Relaxed structures from a DFT study of the etch step (*NH)SiF2(CH3) + HF(g) + NH3(g) → *NH2 + NH3(g) + SiF3(CH3)(g) (HF breaking the last Si-N back bond, with NH3 as the proton's relay) on α-cristobalite SiO2(101) with 4.9 single silanols per nm²

They can include metastable forms, forms that only their symmetry keeps from distorting, and reference structures, such as a clean host or a free molecule. Many lattices were held, and may come from another functional. Learned potentials proposed many of the starting structures, and made any amorphous part.

A slab (1 C, 3 F, 23 H, 2 N, 63 O and 33 Si atoms), relaxed in r2SCAN+rVV10 with the first 40 atoms held:
125
Lattice="12.8567 0 0 -2.0524 12.6918 0 0 0 27.5" pbc="T T F"
H 7.08 2.814 6
H 3.353 5.987 6
H -0.375 9.16 6
H 8.755 12.333 6
H 1.73 0.184 6.474
H 10.859 3.357 6.474
H 7.132 6.53 6.474
H 3.405 9.703 6.474
O 5.86 1.102 7.332
O 2.133 4.275 7.332
O 11.262 7.448 7.332
O 7.535 10.621 7.332
Si 6.589 2.542 7.355
Si 2.862 5.715 7.355
Si -0.866 8.888 7.355
Si 8.264 12.061 7.355
Si 2.254 0.295 7.843
O 9.267 0.518 7.773
Si 11.383 3.467 7.843
O 5.539 3.691 7.773
Si 7.656 6.64 7.843
O 1.812 6.864 7.773
Si 3.929 9.813 7.843
O 10.941 10.037 7.773
O 0 2.816 7.898
O 9.129 5.989 7.898
O 5.402 9.162 7.898
O 1.675 12.335 7.898
Si 5.232 0.017 8.345
O 2.383 1.84 8.29
Si 1.505 3.19 8.345
O 11.512 5.013 8.29
Si 10.634 6.363 8.345
O 7.785 8.186 8.29
Si 6.907 9.536 8.345
O 4.058 11.358 8.29
O 7.806 2.577 8.414
O 4.078 5.75 8.414
O 0.351 8.923 8.414
O 9.481 12.096 8.414
Si 9.108 1.72 8.85
Si 1.647 8.062 8.847
Si 10.783 11.237 8.845
O 10.408 2.677 8.865
Si 5.377 4.893 8.856
O 6.682 5.847 8.864
O 2.952 9.018 8.866
O -0.775 12.198 8.865
O 5.252 0.686 9.812
O 1.529 3.824 9.829
O 10.65 6.998 9.829
O 6.906 10.176 9.829
O 8.956 1.119 10.348
O 1.419 7.456 10.322
O 10.615 10.635 10.334
O 5.185 4.326 10.354
Si 4.618 0.45 11.272
O 0.04 2.228 11.286
Si 0.874 3.619 11.284
Si 10.041 6.805 11.309
Si 6.327 9.946 11.316
O 1.829 11.704 11.269
O 9.247 5.397 11.358
O 5.596 8.514 11.385
O 3.583 1.633 11.634
O -0.11 4.846 11.625
O 9.062 8.042 11.65
O 5.286 11.132 11.69
Si 2.006 7.664 11.817
Si -1.695 10.889 11.836
Si 9.449 1.369 11.868
Si 5.706 4.525 11.879
O 3.468 7.004 11.924
O 7.173 3.873 12.051
O 2.163 9.238 12.138
O -0.234 10.254 12.07
O -1.571 12.47 12.138
O 10.902 0.716 12.187
O 9.571 2.933 12.209
O 5.839 6.076 12.293
Si 1.318 10.595 12.342
O 5.823 0.515 12.354
Si 12.465 1.111 12.374
O 2.034 3.599 12.412
Si 8.693 4.286 12.403
O 11.238 6.85 12.395
Si 4.953 7.427 12.416
O 7.547 10.056 12.377
Si 3.376 2.771 12.775
O 4.662 3.743 12.84
Si -0.313 5.98 12.77
O 0.989 6.937 12.844
Si 8.853 9.169 12.791
Si 5.046 12.311 12.77
O 8.418 0.578 12.852
O 10.117 10.193 12.854
O -0.154 1.647 13.895
O 8.771 4.812 13.927
O 4.85 8.002 13.909
O 1.542 11.157 13.853
H 7.885 12.038 13.984
H 2.475 11.141 14.116
H 0.77 1.675 14.186
O 3.036 2.11 14.22
O -0.662 5.307 14.208
H 9.605 5.164 14.257
O 8.66 8.548 14.259
N 4.707 11.626 14.303
H 5.541 8.523 14.371
H -0.143 4.551 14.495
H 5.176 10.724 14.471
H 3.743 1.639 14.679
H 7.812 8.761 14.71
N 7.992 11.651 14.926
H 7.332 10.767 15.043
H 8.966 11.383 15.056
F 6.487 9.652 15.18
F 5.504 0.959 15.483
H 7.721 12.369 15.597
Si 4.404 12.401 15.783
F 7.806 0.367 16.35
H 2.693 10.957 16.749
C 3.685 11.303 17.051
H 4.323 10.423 17.18
H 3.595 11.809 18.015

A slab (1 C, 3 F, 23 H, 2 N, 63 O and 33 Si atoms), relaxed in r2SCAN+rVV10 with the first 40 atoms held:
125
Lattice="12.8567 0 0 -2.0524 12.6918 0 0 0 27.5" pbc="T T F"
H 7.08 2.814 6
H 3.353 5.987 6
H -0.375 9.16 6
H 8.755 12.333 6
H 1.73 0.184 6.474
H 10.859 3.357 6.474
H 7.132 6.53 6.474
H 3.405 9.703 6.474
O 5.86 1.102 7.332
O 2.133 4.275 7.332
O 11.262 7.448 7.332
O 7.535 10.621 7.332
Si 6.589 2.542 7.355
Si 2.862 5.715 7.355
Si -0.866 8.888 7.355
Si 8.264 12.061 7.355
Si 2.254 0.295 7.843
O 9.267 0.518 7.773
Si 11.383 3.467 7.843
O 5.539 3.691 7.773
Si 7.656 6.64 7.843
O 1.812 6.864 7.773
Si 3.929 9.813 7.843
O 10.941 10.037 7.773
O 0 2.816 7.898
O 9.129 5.989 7.898
O 5.402 9.162 7.898
O 1.675 12.335 7.898
Si 5.232 0.017 8.345
O 2.383 1.84 8.29
Si 1.505 3.19 8.345
O 11.512 5.013 8.29
Si 10.634 6.363 8.345
O 7.785 8.186 8.29
Si 6.907 9.536 8.345
O 4.058 11.358 8.29
O 7.806 2.577 8.414
O 4.078 5.75 8.414
O 0.351 8.923 8.414
O 9.481 12.096 8.414
Si 10.776 11.239 8.843
Si 9.107 1.719 8.858
O 10.409 2.674 8.865
Si 5.378 4.895 8.857
O 6.685 5.845 8.864
Si 1.647 8.065 8.853
O 2.954 9.017 8.868
O -0.773 12.188 8.869
O 5.25 0.642 9.833
O 1.541 3.823 9.827
O 10.695 7 9.821
O 6.942 10.155 9.838
O 1.42 7.498 10.349
O 10.514 10.654 10.322
O 8.929 1.157 10.366
O 5.186 4.361 10.372
O 0.13 2.103 11.225
O 9.266 5.269 11.19
Si 10.026 6.699 11.247
O 5.512 8.453 11.223
Si 4.626 0.374 11.296
Si 0.888 3.535 11.269
Si 6.306 9.864 11.292
O 1.795 11.644 11.266
O -0.155 4.718 11.618
O 8.975 7.879 11.575
O 3.607 1.573 11.663
O 5.3 11.066 11.675
Si 11.076 10.816 11.826
Si 9.418 1.338 11.903
Si 5.668 4.543 11.911
Si 1.923 7.658 11.88
O -0.312 10.163 11.911
O 3.398 7.027 12.038
O 10.898 0.735 12.131
O 7.152 3.941 12.112
O 9.512 2.896 12.325
O 2.038 9.208 12.33
Si 1.189 10.586 12.336
O -1.644 12.368 12.251
O 5.819 0.393 12.387
Si 12.458 1.07 12.365
O 2.044 3.559 12.398
Si 8.7 4.289 12.36
O 5.758 6.089 12.379
O 11.172 6.726 12.387
Si 4.915 7.472 12.375
O 7.48 9.85 12.415
Si 8.819 8.999 12.73
Si 3.373 2.719 12.786
O 4.645 3.715 12.849
Si -0.374 5.852 12.754
O 0.901 6.842 12.838
O 10.066 10.023 12.811
Si 5.067 12.212 12.797
O 8.39 0.53 12.858
O 5.087 8.343 13.717
O -0.156 1.745 13.831
O 8.907 5.05 13.795
O 1.23 11.323 13.776
H 9.812 5.033 14.141
H 0.755 1.697 14.162
O 3.019 2.072 14.232
O -0.737 5.142 14.176
H 8.582 7.292 14.151
O 8.702 8.253 14.177
H 4.934 10.412 14.215
H -0.375 4.261 14.331
N 4.811 11.425 14.297
H 3.657 1.457 14.615
H 1.515 10.847 14.563
H 4.904 8.183 14.664
F 5.34 0.622 15.356
H 7.059 10.731 15.449
H 7.806 9.263 15.485
Si 3.973 11.903 15.691
N 7.194 9.894 16.011
F 2.752 10.912 15.987
F 4.996 8.862 16.229
H 5.982 9.299 16.182
H 7.66 10.161 16.871
H 7.856 0.022 17.109
C 4.915 12.093 17.253
H 5.216 11.114 17.631
H 4.289 12.57 18.011

A slab (1 C, 3 F, 23 H, 2 N, 63 O and 33 Si atoms), relaxed in r2SCAN+rVV10 with the first 40 atoms held:
125
Lattice="12.8567 0 0 -2.0524 12.6918 0 0 0 27.5" pbc="T T F"
H 7.08 2.814 6
H 3.353 5.987 6
H -0.375 9.16 6
H 8.755 12.333 6
H 1.73 0.184 6.474
H 10.859 3.357 6.474
H 7.132 6.53 6.474
H 3.405 9.703 6.474
O 5.86 1.102 7.332
O 2.133 4.275 7.332
O 11.262 7.448 7.332
O 7.535 10.621 7.332
Si 6.589 2.542 7.355
Si 2.862 5.715 7.355
Si -0.866 8.888 7.355
Si 8.264 12.061 7.355
Si 2.254 0.295 7.843
O 9.267 0.518 7.773
Si 11.383 3.467 7.843
O 5.539 3.691 7.773
Si 7.656 6.64 7.843
O 1.812 6.864 7.773
Si 3.929 9.813 7.843
O 10.941 10.037 7.773
O 0 2.816 7.898
O 9.129 5.989 7.898
O 5.402 9.162 7.898
O 1.675 12.335 7.898
Si 5.232 0.017 8.345
O 2.383 1.84 8.29
Si 1.505 3.19 8.345
O 11.512 5.013 8.29
Si 10.634 6.363 8.345
O 7.785 8.186 8.29
Si 6.907 9.536 8.345
O 4.058 11.358 8.29
O 7.806 2.577 8.414
O 4.078 5.75 8.414
O 0.351 8.923 8.414
O 9.481 12.096 8.414
Si 9.108 1.72 8.847
Si 10.777 11.238 8.84
O 10.408 2.677 8.866
Si 5.377 4.892 8.858
O 6.682 5.845 8.864
Si 1.649 8.065 8.854
O 2.953 9.021 8.866
O -0.775 12.192 8.867
O 5.256 0.658 9.827
O 1.537 3.839 9.82
O 10.672 6.988 9.83
O 6.917 10.17 9.83
O 8.957 1.117 10.344
O 1.443 7.496 10.35
O 10.542 10.641 10.319
O 5.183 4.326 10.358
Si 4.641 0.428 11.299
O 0.102 2.196 11.263
Si 0.895 3.61 11.275
O 9.25 5.38 11.34
Si 10.052 6.781 11.301
Si 6.335 9.942 11.316
O 1.828 11.693 11.308
O 5.591 8.515 11.383
O -0.12 4.81 11.626
O 9.076 8.025 11.619
O 3.612 1.62 11.653
O 5.317 11.143 11.685
Si -1.716 10.861 11.8
Si 9.471 1.363 11.855
Si 5.706 4.522 11.884
Si 2 7.677 11.863
O -0.261 10.187 11.911
O 7.174 3.868 12.048
O 3.469 7.038 11.99
O -1.559 12.432 12.142
O 10.935 0.724 12.151
O 9.579 2.925 12.205
O 5.836 6.074 12.294
O 2.117 9.237 12.275
Si 1.247 10.593 12.345
O 5.846 0.488 12.383
Si 12.499 1.094 12.353
O 2.06 3.615 12.394
Si 8.697 4.276 12.394
O 11.233 6.816 12.404
Si 4.974 7.439 12.439
O 7.555 10.024 12.382
Si 3.384 2.767 12.78
Si -0.318 5.941 12.774
Si 8.857 9.127 12.775
Si 5.079 12.296 12.797
O 8.463 0.564 12.855
O 4.672 3.736 12.853
O 0.979 6.901 12.851
O 10.113 10.175 12.852
O 1.283 11.269 13.817
O -0.122 1.64 13.872
O 8.781 4.806 13.917
O 4.934 8.015 13.937
H 7.688 12.298 14.143
H 0.806 1.675 14.157
O 2.996 2.11 14.215
H 9.61 5.181 14.233
O -0.664 5.259 14.208
O 8.678 8.461 14.223
H 9.036 11.352 14.34
N 4.846 11.614 14.333
H 5.631 8.542 14.371
H -0.178 4.47 14.464
H 5.442 10.794 14.534
H 3.642 1.525 14.633
H 1.617 10.767 14.569
H 7.886 8.759 14.73
N 8.179 11.677 14.797
H 7.521 10.814 15.03
F 6.651 9.716 15.221
F 5.214 0.701 15.4
H 8.425 12.197 15.634
Si 3.983 12.055 15.712
F 2.859 10.968 16.062
H 7.755 0.411 17.097
C 5.011 12.264 17.213
H 5.596 11.352 17.372
H 4.406 12.442 18.105

A slab (17 H, 1 N, 63 O and 32 Si atoms), relaxed in r2SCAN+rVV10 with the first 40 atoms held:
113
Lattice="12.8567 0 0 -2.0524 12.6918 0 0 0 27.5" pbc="T T F"
H 7.08 2.814 6
H 3.353 5.987 6
H -0.375 9.16 6
H 8.755 12.333 6
H 1.73 0.184 6.474
H 10.859 3.357 6.474
H 7.132 6.53 6.474
H 3.405 9.703 6.474
O 5.86 1.102 7.332
O 2.133 4.275 7.332
O 11.262 7.448 7.332
O 7.535 10.621 7.332
Si 6.589 2.542 7.355
Si 2.862 5.715 7.355
Si -0.866 8.888 7.355
Si 8.264 12.061 7.355
Si 2.254 0.295 7.843
O 9.267 0.518 7.773
Si 11.383 3.467 7.843
O 5.539 3.691 7.773
Si 7.656 6.64 7.843
O 1.812 6.864 7.773
Si 3.929 9.813 7.843
O 10.941 10.037 7.773
O 0 2.816 7.898
O 9.129 5.989 7.898
O 5.402 9.162 7.898
O 1.675 12.335 7.898
Si 5.232 0.017 8.345
O 2.383 1.84 8.29
Si 1.505 3.19 8.345
O 11.512 5.013 8.29
Si 10.634 6.363 8.345
O 7.785 8.186 8.29
Si 6.907 9.536 8.345
O 4.058 11.358 8.29
O 7.806 2.577 8.414
O 4.078 5.75 8.414
O 0.351 8.923 8.414
O 9.481 12.096 8.414
Si 5.375 4.892 8.843
Si 9.105 1.721 8.851
O 10.409 2.675 8.866
O 6.682 5.843 8.868
Si 1.653 8.066 8.855
O 2.954 9.023 8.865
Si 10.777 11.239 8.851
O -0.772 12.19 8.867
O 5.271 0.643 9.831
O 1.545 3.82 9.831
O 10.674 6.982 9.835
O 6.921 10.17 9.829
O 5.14 4.289 10.323
O 8.911 1.159 10.352
O 1.476 7.496 10.356
O 10.546 10.683 10.351
O 0.128 2.111 11.226
Si 4.624 0.376 11.279
Si 0.894 3.54 11.275
O 9.224 5.335 11.272
Si 10.044 6.734 11.296
O 5.515 8.51 11.288
Si 6.28 9.939 11.293
O 1.763 11.665 11.255
O 3.597 1.585 11.609
O -0.132 4.73 11.637
O 9.033 7.945 11.637
O 5.276 11.149 11.645
Si 5.691 4.491 11.827
Si 9.417 1.34 11.877
Si 1.973 7.683 11.889
Si 11.08 10.844 11.87
O 7.152 3.821 11.974
O -0.31 10.193 12.003
O 10.892 0.712 12.068
O 3.448 7.062 12.103
O 5.838 6.05 12.198
O 9.542 2.902 12.301
Si 8.665 4.258 12.336
O 2.075 9.243 12.303
O -1.63 12.401 12.303
O 5.766 0.389 12.417
Si 12.429 1.085 12.355
O 2.052 3.523 12.409
O 11.207 6.715 12.416
Si 4.995 7.424 12.38
O 7.471 9.949 12.393
Si 1.214 10.602 12.356
Si 3.409 2.718 12.745
O 8.39 0.571 12.849
O 4.672 3.722 12.831
Si -0.316 5.866 12.787
O 0.934 6.887 12.832
Si 8.779 9.08 12.764
Si 5.058 12.262 12.825
O 10.056 10.071 12.855
O 12.565 1.795 13.822
O 8.78 4.989 13.792
O 1.393 11.22 13.85
O 5.191 7.995 13.884
H 1.118 12.131 14.002
H 0.588 1.798 14.217
O 3.171 1.972 14.184
H -0.622 4.214 14.24
O -0.471 5.166 14.239
H 6.104 8.11 14.182
O 8.424 8.377 14.192
H 8.842 7.527 14.37
N 4.825 11.656 14.382
H 8.786 4.43 14.573
H 3.968 11.147 14.56
H 3.857 2.068 14.85
H 5.599 11.221 14.862
